Calculated properties

Formula & Method & Remark & Bond dissociation energy D_0 [eV] \\
\hline
gas-phase dissociation Sn(SMe)4 → Sn(SMe)3 + SMe & r²SCAN-D4//ωB97X-D3(BJ) & not checked against measurements & 2.60 \\